Calculated properties

1. ErS on a SiGe(001) substrate: r2SCAN with HSE06 band edges (remark: this method failed its lab check; 4f levels left out) Schottky barrier to the conduction band 0.90 eV, Schottky barrier to the valence band 0.13 eV
2. Cmcm Sr3Sn2O7(001) on I-42d CuInSe2(103): r2SCAN+rVV10 with HSE06 band edges VBO (Sr3Sn2O7 − CuInSe2) -2.36 eV, CBO (Sr3Sn2O7 − CuInSe2) 1.03 eV
3. a-Be0.8Si0.2O1.2 in contact with GaN: r2SCAN with hybrid band edges (remark: a learned potential made the glass) hole tunneling barrier 1.819 eV
4. In0.5Ga0.5As/Hg0.5Cd0.5S on In0.5Ga0.5As(110): HSE06 with spin–orbit coupling (remark: this method failed a lab check: barrier for electrons) CBO (Hg0.5Cd0.5S − In0.5Ga0.5As) -0.383 eV
5. Ta on a SiGe(110) substrate: DFT (r2SCAN) interfacial energy 0.85 J/m^2
6. AlGaN (Al content 25%)/InAlN (In content 12.5%) heterojunction, pseudomorphic on ZnO(0001): HSE06 with spin–orbit coupling (remark: this method failed a lab check: barrier for holes) VBO (Al0.25Ga0.75N − In0.125Al0.875N) 0.310 eV
7. NbGa3 on an O-terminated diamond(001) substrate: r2SCAN with HSE06 band edges (remark: this method failed its lab check) Schottky barrier to the conduction band 3.19 eV, Schottky barrier to the valence band 2.11 eV
8. P63/mmc K3Bi(10-11) on Fm-3m MnO(100): r2SCAN+rVV10 with HSE06 band edges VBO (K3Bi − MnO) 1.55 eV, CBO (K3Bi − MnO) -1.29 eV
9. BP(100)/BaS(100) interface: r2SCAN+rVV10 work of separation W_sep 1.63 J/m^2, minimum distance across the interface d_min 1.86 angstrom, dipole-induced potential shift at the interface 2.55 eV
10. P63/mmc Ta2GaC(0001) on I4/mcm W5Si3(101): r2SCAN+rVV10 work of separation W_sep 4.86 J/m^2, minimum distance across the interface d_min 2.53 angstrom, V_CPD 0.26 eV
11. a-Zr0.8Y0.2O1.9 in contact with Ge: r2SCAN with hybrid band edges (remark: a learned potential made the glass; this method failed its lab check) electron tunneling barrier 2.213 eV, hole tunneling barrier 2.762 eV
12. KNbO3/Ba0.5Pb0.5Ti0.75Ge0.25O3 heterojunction, pseudomorphic on Ba0.5Pb0.5Ti0.75Ge0.25O3(001): a dielectric-dependent hybrid with spin–orbit coupling (remark: this method failed a lab check: barrier for electrons) CBO (Ba0.5Pb0.5Ti0.75Ge0.25O3 − KNbO3) 0.513 eV
13. trigonal SiO2(10-10)/Rh(111) interface: r2SCAN+rVV10 (remark: an idealized interface; this method failed its lab check) inverse interfacial capacitance density including ionic relaxation -1.8 m²/F, relaxed-ion equivalent oxide thickness change ΔEOT -0.6 angstrom
14. Ag(111) on a TiO2-terminated BaTiO3(001) substrate: r2SCAN+rVV10 metal–substrate distance 2.53 angstrom
15. BeS(110)/ZnO(10-10): r2SCAN+rVV10 with HSE06 band edges VBO (BeS − ZnO) 0.42 eV, CBO (BeS − ZnO) 1.98 eV
16. Pbam PbZrO3(100) on P43212 Cu2S(101): r2SCAN+rVV10 work of separation W_sep 0.91 J/m^2, minimum distance across the interface d_min 1.95 angstrom, dipole-induced potential shift at the interface -1.40 eV
17. In0.1875Al0.4375Ga0.375N/GaN heterojunction, pseudomorphic on GaN(0001): HSE06 with spin–orbit coupling (remark: this method failed a lab check: barrier for holes) VBO (In0.1875Al0.4375Ga0.375N − GaN) -0.061 eV
18. SrMoO4(112)/Rb2PtS2(001): r2SCAN+rVV10 with HSE06 band edges VBO (SrMoO4 − Rb2PtS2) -4.38 eV, CBO (SrMoO4 − Rb2PtS2) -1.61 eV
19. Os(0001) on an AlF3(10−10) substrate: r2SCAN+rVV10 with HSE06 band edges Schottky barrier to the conduction band 2.94 eV
20. a-Ga0.7Ti0.3O1.65 in contact with InGaAs2: dielectric-dependent PBE0 (remark: a learned potential made the glass; this method failed its lab check) calculated E_g (insulator) 5.224 eV
21. Y(0001) on TiC(001) (rock salt structure): r2SCAN+rVV10 work of separation W_sep 2.77 J/m^2, work of adhesion (limited to the metal's work of cohesion) 2.42 J/m^2, contact angle θ 0 degrees, metal–substrate distance 2.11 angstrom
22. P4/mmm TiAl(101) on I41/a CaZnF4(112): r2SCAN+rVV10 minimum distance across the interface d_min 1.97 angstrom, dipole-induced potential shift at the interface 0.49 eV
23. SrO2(001)/PrBr3(10-11): r2SCAN+rVV10 with HSE06 band edges (remark: 4f levels left out) VBO (SrO2 − PrBr3) 1.82 eV, CBO (SrO2 − PrBr3) 2.22 eV
24. BP(110)/cubic GaN(110): r2SCAN+rVV10 with dielectric-dependent hybrid r2SCAN band edges VBO (BP − GaN) 2.33 eV
25. Ta2Se on a GaN(10-10) substrate: r2SCAN with HSE06 band edges (remark: this method failed its lab check) Schottky barrier to the conduction band 0.11 eV, Schottky barrier to the valence band 3.04 eV
26. InAlN (In content 6.25%)/InAlN (In content 31.25%) heterojunction, pseudomorphic on GaN(0001): HSE06 with spin–orbit coupling CBO (In0.3125Al0.6875N − In0.0625Al0.9375N) -1.234 eV, calculated band gap of In0.0625Al0.9375N 4.718 eV, calculated band gap of In0.3125Al0.6875N 2.908 eV
27. WSe2(0001)/ZrS3(001): r2SCAN+rVV10 with HSE06 band edges VBO (WSe2 − ZrS3) 1.50 eV, CBO (WSe2 − ZrS3) 0.95 eV
28. TiRh3 on a Si(110) substrate: r2SCAN with HSE06 band edges (remark: this method failed its lab check) Schottky barrier to the conduction band 0.61 eV, Schottky barrier to the valence band 0.51 eV
29. W(110) on a tetragonal zirconia-type HfO2(001) substrate: r2SCAN+rVV10 metal–substrate distance 1.71 angstrom
30. Cd(0001) on V-ended V2AlC(0001) (211 MAX structure): r2SCAN+rVV10 work of separation W_sep 2.58 J/m^2, work of adhesion (limited to the metal's work of cohesion) 0.92 J/m^2, contact angle θ 0 degrees, metal–substrate distance 2.45 angstrom
31. Mg2Ge(111)/InGa3N4(010) [wurtzite (11-20)] interface: r2SCAN+rVV10 work of separation W_sep 1.67 J/m^2, minimum distance across the interface d_min 2.02 angstrom, dipole-induced potential shift at the interface -1.12 eV
32. TiNb3O6(10-11)/AlSb(110): r2SCAN+rVV10 with HSE06 band edges VBO (TiNb3O6 − AlSb) -0.58 eV, CBO (TiNb3O6 − AlSb) -0.79 eV